DFT results

Formula	Space group	System	Method	Remark	Result
Ba$_3$SnSeS$_3$	R3m	neutral Se vacancy	r²SCAN	-	M$_{tot}$(with vacancy) − M$_{tot}$(pristine) 0.00 μB
Ca$_2$GaAlO$_5$ (011) surface	Ima2	-	r²SCAN	may be polar	E$_{surf}$ 1.66 J/m^2
MnGaO3	P21	-	HSE06	-	heat of formation -1.89 eV per atom
CaAgAsS$_3$	P2$_1$3	-	HSE06	-	calculated smallest direct gap 3.74 eV